Computed values

crystal & space group & functional & result \\
\hline
RbVH2P2O6 & #36 & r²SCAN+U & bulk elastic modulus 51 GPa \\
AlZnTi2 & #123 & r²SCAN & net spin moment 0.00 μB per atom \\
Cu5SeS2 & #139 & r²SCAN+rVV10 & volume-normalized absorption cross section of a small nanosphere in water (400–700 nm) 8.5 μm²/μm³; volume-normalized absorption cross section of a small nanosphere in water (700–1350 nm) 8.9 μm²/μm³ \\
Mn3VSb2P6O24 & #146 & r²SCAN+U & magnetic moment on the vanadium atom -0.83 μ_B \\
Ba(PF6)2 & P-4m2 & r²SCAN+rVV10 shifted to the HSE06 gap & refractive index n (λ → ∞) 1.37; optical dielectric constant 1.87; refractive index at 589 nm 1.37; birefringence in the long-wavelength limit 0.001; refractive-index anisotropy at 589 nm 0.002; Abbe number 130 \\
PuSi2 & P6/mmm & r²SCAN & mean Bader atomic volume of plutonium 20.4 Å³; mean Bader atomic volume of silicon 17.9 Å³ \\
ZrTb2Se5 & #62 & r²SCAN & electron band mass 0.78 m_e \\
FeCsO4 & #62 & r²SCAN+U & electron band mass 16.00 m_e \\
ScTaFe2 & P4/mmm & r²SCAN & distance between the nearest tantalum and iron atoms 2.60 Å; distance between the nearest scandium and iron atoms 2.74 Å \\
SnInCo2O6 & #146 & r²SCAN+U & net spin moment 0.30 μB per atom \\
Ru6Ti5Sc & #71 & r²SCAN & interband ε_2 at 3 eV 28; interband ε_2 at 5 eV 14 \\
AlPt6Ni2 & #136 & r²SCAN & ρλ along the worst axis 12.1 ×10⁻¹⁶ Ω m²; current spin polarization -4 % \\